r2SCAN with semicore states gives an In atom (bonded to 6 O at 2.05 to 2.50 Å) in non-crystalline In-Zn oxide of metal composition In:Zn = 2:1 (defect-free, quenched sample 5) (remark: such values missed their lab check, which had only other elements; a learned potential made the glass) a ¹¹⁵In quadrupolar coupling constant C_Q of 234 MHz.
HSE06 ΔSCF on r2SCAN geometries gives the Cl_O-Sc_Zr associate in m-ZrO2 (charge 0, on the O site with 3 Zr at 2.05 to 2.16 Å, atom: O with 3 Zr at 2.15 to 2.26 Å and 1 Sc at 2.20 Å, 2.2 Å from the defect) (remark: such values missed their lab check) an O 1s XPS chemical shift vs. the equivalent site in the defect-free crystal of -0.33 eV and an O 1s binding energy minus its site-averaged value in the defect-free lattice of -0.08 eV.
binary-encounter-Bethe (BEB) theory on Hartree-Fock orbitals with an ωB97M-V threshold predicts that gaseous GaCl2(iPr-amd) (name: dichloro(N,N'-diisopropylacetamidinato)gallium) (remark: not checked against measurements) has a total electron-impact ionization cross section at 70 eV of 31.4 Å², a total electron-impact ionization cross section at 100 eV of 30.9 Å², a total electron-impact ionization cross section at 200 eV of 24.9 Å², a total electron-impact ionization cross section at 500 eV of 14.8 Å² and a total electron-impact ionization cross section at 1000 eV of 9.08 Å².
PBE0-D3(BJ)//ωB97X-D3(BJ) gives the gas-phase reaction Ru(C2H5)Cp(CO)2 + SiH3OH → Ru(OSiH3)Cp(CO)2 + C2H6 (second reactant: a molecular model of a lone silanol, in its smallest model; surface modeled: silica) (remark: not checked against measurements) a TS enthalpy at 298 K relative to separated reactants (singlet pathway, step 1 of 2) of 152.1 kJ/mol.
RPBE predicts that a Si dangling bond (backed by three Si, a centre of the Pb family) near the interface of SiO2/Si0.75Ge0.25(110) strained to Si (0.7 Å into the Si0.75Ge0.25 from interface 2, total charge 0, reaction: Si-H + HF → Si-F + H2) (remark: one path at one site in one model; an end point may not be fully relaxed; the products have a lower arrangement; not checked against measurements) has an energy of the transition state relative to the final state of 1.26 eV and a ΔE = E_final − E_initial of -0.10 eV.
HSE06-D3(BJ)//r2SCAN+rVV10 predicts that the etch step (*F)(*S)(*SH)ZnF → the surface without it + ZnF2(g) (ZnF2 leaving; once the site has reacted with 2 HF) on bare ZnS(110) of the F4̄3m zinc-blende polymorph (1.22 nm² cell) (remark: not checked against measurements) has a ΔE_rxn including desorption of the products of 1.63 eV.
B3LYP-D4/C-PCM with no outer waters gives aqueous [Pd(C3H4N2)2(H2O)2]²⁺ (square planar, singlet, ligand bound by 2 ring N, protonated at ring N ×2; ligand, in any protonation state: pyrazole) a shortest bond length from Pd to the ligand's ring N of 1.983 Å, a longest bond length from Pd to the ligand's ring N of 1.988 Å and a r(Pd–O_water) of 2.080 Å.
r2SCAN meta-GGA gives O on Se's site next to P on Se's site in 2H-WSe2 [P63/mmc] (2H polytype, at the measured lattice, charge -1, C3v symmetry, local vibrational mode: the 4th highest of 5, 2-fold degenerate) (remark: may lie within the host's longitudinal optical band) an ω_harm of 326 1/cm.
r2SCAN-D4//ωB97X-D3(BJ) predicts that the gas-phase ligand exchange SiHCl(CH3)2 + BH3 → SiH2ClCH3 + BH2CH3 (remark: not checked against measurements) has a ΔH of reaction at 298 K of -6.0 kJ/mol.
r2SCAN on HSE06 geometries gives the B_Si-P_Si associate in Si2N2O [Cmc2_1, #36] (charge -1, spin 1/2, about C1 symmetry, nucleus: Si with 1 O at 1.63 Å and 3 N at 1.71 to 1.74 Å, 3.16 Å from the atom with the most spin) (remark: this charge is never the stable one) a ∫(ρ↑ − ρ↓) dV over the atom's Voronoi cell of 0.021 electrons.
r2SCAN+rVV10 predicts that SrTiO3(001) (tetragonal, TiO2-terminated), starting from the bare surface, with 5.0 O per square nanometre exchanged for 2 Br apiece (1.21 nm² cell) (remark: a rebuilt layer, which a real surface needn't reach; from a provisional projection) has an ICOHP before modification, averaged over the intact back bonds between O and lifted surface Ti bound to 3 added Br of -4.74 eV and a mean ICOHP of unbroken Ti–O backbonds after surface modification (lifted surface Ti bound to 3 added Br) of -6.27 eV.
PBE0-D3(BJ)//ωB97X-D3(BJ) gives gaseous Nb(O)HEt2 (name: diethylhydridooxoniobium) (remark: not checked against measurements) an IP_vert of 8.68 eV, a first adiabatic ionization energy (cation relaxes to a rearranged structure) of 7.01 eV, an adiabatic EA (anion rearranges during geometry optimization) of 0.70 eV and a vertical detachment energy (VDE) of the structurally rearranged anion of 1.19 eV.
r2SCAN+rVV10 with HSE06 band edges gives interstitial Pt in zinc-blende GaSb [F-43m] (remark: a lower state may be missing; a further charge may be stable) an only thermodynamically stable charge state of 0.00 e.
r2SCAN ΔSCF on r2SCAN+rVV10 geometries predicts that a Br atom (bonded to 3 Co of the surface; one of 2 alike) of reacted Br2 (split into 2 × Br (on Co)) on clean Co(0001) (coverage 1.19 per nm²) (remark: other products may be lower) has a Br 3d5/2 core-level binding energy (CLBE, Fermi-level reference, aligned to one measured peak) of 69.03 eV.
RPBE//rev-vdW-DF2 gives the reaction AlH3Br* → AlH3* + Br* on Al-terminated D023-ZrAl3(110) an activation barrier relative to the adsorbed reactant of 0.12 eV.
r2SCAN ΔSCF on r2SCAN+rVV10 geometries predicts that a C atom (bonded to 3 H and Si; one of 6 alike) of intact adsorbed SiMe3(NHSiMe3) on clean InP(110) slab (coverage 0.68 per nm²) (remark: its lab check passed, but had no case like this) has an E_B(C 1s) (adsorbate-free surface E_vac = 0, calibrated to one experimental line) of 289.64 eV.
B3LYP-D4/C-PCM gives the first intermediate in the aqueous cleavage of the Hf-O bond of Hf(OSiH3)2(OH)-OSiH3 (a cluster model of a silicate of Hf) by HCl (3 further explicit waters, etchant at 1 mol/L, its parts already together, a path on which the metal first binds the new group; at this point: with the bond whole and a new group other than water on the metal) a Hf–O distance to the leaving group of 1.996 Å, a Hf–Cl distance to the incoming group of 2.562 Å and an entering group–reaction centre–leaving group bond angle of 163 deg.
RPBE on r2SCAN geometries gives substitutional Ge on the Ru site in amorphous Ru46W28N26 (mean over sites) (remark: not checked against measurements; a learned potential made the glass; only 2 sites gave a value) a site-substitution energy against elemental bulk Ge and Ru of -0.07 eV.
optB88-vdW//rev-vdW-DF2 gives SiH3N(CH3)2(ads) → SiH2N(CH3)2(ads) + H(ads) on TiSi2(111) (C54 phase, Si termination, Si precoverage 8.8 nm⁻²) (1.36 nm² cell) (remark: the same calculation in rev-vdW-DF2 missed its lab check on clean surfaces' barriers) an activation barrier relative to the adsorbed reactant of 0.77 eV, an E_TS − E(separately adsorbed products) of 1.01 eV and a saddle-point energy with respect to the gaseous reactant of -0.13 eV.
r2SCAN+rVV10 gives the band of the rock of CH3 bonded to Si (mixed with the bend of OH bonded to two Al; the highest in wavenumber of 3 such; 3 modes per cell) at the reacting site before the step O-SiMe3* + ZnEt2 → O-ZnEt* + SiMe3Et (earlier: SiMe3(NMe2) binds at O-H and loses NMe2 as HNMe2) on α-Al2O3(0001) (hydroxylated, bridging OH: 15.3 nm⁻²) (1.4 nm² cell) a band composition (share of the assigned motion) of 51 %.
DFT-LDA gives B/Gd co-substituted wurtzite AlN with cation-site fractions of 8.33% B and 8.33% Gd (stress-free, one quasi-random Al40B4Gd4N48 cell, uniform polarization reversal through the layered hexagonal structure) (remark: not checked against measurements) a ferroelectric switching energy barrier of 253.7 meV per formula unit and a reaction energy of polarization switching, E_final − E_initial, without dopant rearrangement of -7.9 meV per formula unit.
collision-limit rate theory on CCSD(T)//ωB97X-D3(BJ) gives the homogeneous gas reaction in which WBr5 and AlI3 swap ligands to yield WBr4I and AlBrI2 (remark: not checked against measurements; no saddle was found, and the real rate may be far lower; strong spin-orbit coupling is left out) an upper bound on log10(k_∞/cm³ molecule⁻¹ s⁻¹) at 100 °C of -9.8, an upper bound on log10(k_∞/cm³ molecule⁻¹ s⁻¹) at 200 °C of -9.8, an upper bound on log10(k_∞/cm³ molecule⁻¹ s⁻¹) at 300 °C of -9.8 and an upper bound on log10(k_∞/cm³ molecule⁻¹ s⁻¹) at 400 °C of -9.7.
HISS predicts that the Zn_Ga-V_Ga associate in hexagonal GaN (net spin 2 μB at charge -2 and 1 μB at charge -3, in a metastable form at charge -3) (remark: the pair isn't bound at some charges; such values missed their lab check) has a PL band width W(0 K) for electron capture by the -2 state of 0.45 eV and an emission linewidth at 0 K for hole capture by the -3 charge state of 0.43 eV.
PBE0-D3(BJ)/SMD//B3LYP-D4 gives the aqueous cleavage of the Si-C bond of Si(OSiH3)2(OH)-CH3 (a cluster model of a low-k organosilicate) by HF with H3O⁺ (3 further explicit waters, etchant at 1 mol/L, its parts already together, associative path) (remark: this method missed its lab check) a Δ‡G at 25 °C (greatest increase from the reactants or any preceding local minimum) of 165.3 kJ/mol and a log10 of the Eyring rate constant per bond (s⁻¹) at 25 °C and 1 M preassociated etchant of -16.2.